Calculated properties

| compound | system | functional | remark | d(Mo–O) [Å] | minimum Mo–Mo bond length [Å] | d$_{max}$(Mo–Mo) [Å] | Mo–Br bond length to the adsorbate [Å] |
|---|---|---|---|---|---|---|---|
| Mo(110) surface with a 1/2 ML (2×1) oxygen overlayer in threefold sites | surface Mo atom (bonded to O and 10 Mo, and to Br of the adsorbate; 1.1 Å below the adsorbate-free surface's top heavy atom) beside reacted HBr (split into Br (on Mo) and H (on Mo)), surface coverage 0.89 nm⁻² | r2SCAN+rVV10 | other products may be lower | 2.07 | 2.61 | 3.21 | 2.74 |